Simulation summary

Q: What does HSE06 give for the point defect Zn_{C} in copper(I) tetracyanoborate in No. 215 (1 out of 16)?
A: The length of lattice vector a is 5.505 Å, the average distance from the dopant site to its nearest neighbor is 1.848 Å and the volumetric strain based on volume per atom is 3.578 %.

Task: estimate the r²SCAN result for the point defect Au_{Rh} in Rh1 V7 in No. 229 (1 out of 4).
Answer: length of lattice vector a 5.969 Å, doped-site bond distance d_avg, averaged over the 8 nearest neighbours 2.655 Å and volumetric strain based on volume per atom 0.854 %

Q: What does r²SCAN give for the point defect Cd_{Pt} in L11 PtCu (Cd doping level: 6.25%)?
A: The length of lattice vector a is 2.733 Å, the unit cell dimension c is 12.73 Å, the doped-site bond distance d_avg, averaged over the 12 nearest neighbours is 2.721 Å and the volumetric strain based on volume per atom is 0.887 %.

Task: estimate the r²SCAN result for Cr2Ti2NbN5 in I4mm (remark: not the ground state).
Answer: length of lattice vector a 3.013 Å and unit cell dimension c 21.17 Å

Task: estimate the r²SCAN result for the point defect Nb_{Ir} in L10 VIr (1 out of 16).
Answer: length of lattice vector a 2.753 Å, unit cell dimension c 3.646 Å, doped-site bond distance d_avg, averaged over the 12 nearest neighbours 2.787 Å and volumetric strain based on volume per atom 1.294 %

Task: estimate the r²SCAN result for La8Ru3Pt2 in P-1.
Answer: length of lattice vector a 7.087 Å, cell parameter along the b axis 7.941 Å and unit cell dimension c 8.737 Å

Q: What does r²SCAN give for S substituting for N in Ti2ZnN in P63/mmc (1 in 8)?
A: The length of lattice vector a is 3.041 Å, the unit cell dimension c is 13.38 Å, the doped-site bond distance d_avg, averaged over the 6 nearest neighbours is 2.251 Å and the volumetric strain based on volume per atom is 3.057 %.

Q: What does r²SCAN give for Al1 In2 N1 P2 in No. 44?
A: The length of lattice vector a is 3.762 Å, the cell parameter along the b axis is 3.938 Å, the unit cell dimension c is 16.01 Å, the crystallographic density Dx is 4.658 g/cm^3, the nearest-neighbor distance averaged over all atoms is 2.279 Å and the closest atom–atom distance is 2.035 Å.

Task: estimate the r²SCAN result for the point defect Nb_{Ti} in titanium disulfide in No. 141 (1 out of 8).
Answer: length of lattice vector a 6.953 Å, unit cell dimension c 9.808 Å, doped-site bond distance d_avg, averaged over the 6 nearest neighbours 2.458 Å and volumetric strain based on volume per atom 0.439 %

Task: estimate the r²SCAN result for the point defect Sn_{In} (site 1 of 4) in Al3 As1 In4 P6 in No. 160 (1 out of 12).
Answer: length of lattice vector a 4.063 Å, unit cell dimension c 70.25 Å, doped-site bond distance d_avg, averaged over the 4 nearest neighbours 2.608 Å and volumetric strain based on volume per atom 0.549 %

Task: estimate the r²SCAN result for Zr substituting for Hf (18-fold site) in Hf2Ni12P7 in P-6 (1 in 4).
Answer: length of lattice vector a 8.930 Å, unit cell dimension c 3.556 Å, doped-site bond distance d_avg, averaged over the 18 nearest neighbours 2.940 Å and volumetric strain based on volume per atom 0.199 %

Q: What does r²SCAN give for As4 Cu1 Zr2 in No. 115?
A: The length of lattice vector a is 3.764 Å and the unit cell dimension c is 9.154 Å.

Task: estimate the HSE06 result for the point defect Pb_{Sn} in Mg2 P4 Si1 Sn1 in No. 82 (1 out of 8).
Answer: length of lattice vector a 5.799 Å, unit cell dimension c 10.89 Å, doped-site bond distance d_avg, averaged over the 4 nearest neighbours 2.586 Å and volumetric strain based on volume per atom 0.325 %

Task: estimate the r²SCAN result for Ga substituting for Cd (site 1 of 4) in Cd6S5Se in R3 (1 in 12).
Answer: length of lattice vector a 7.252 Å, unit cell dimension c 20.40 Å, doped-site bond distance d_avg, averaged over the 4 nearest neighbours 2.380 Å and volumetric strain based on volume per atom -0.369 %

Q: What does r²SCAN give for Sb substituting for In in InS in Pnnm (1 in 16)?
A: The length of lattice vector a is 4.469 Å, the cell parameter along the b axis is 11.05 Å, the unit cell dimension c is 3.967 Å, the doped-site bond distance d_avg, averaged over the 4 nearest neighbours is 2.677 Å and the volumetric strain based on volume per atom is -1.366 %.

Task: estimate the r²SCAN result for Co1 Hf1 Ni1 Si3 in No. 160.
Answer: length of lattice vector a 3.862 Å and unit cell dimension c 20.11 Å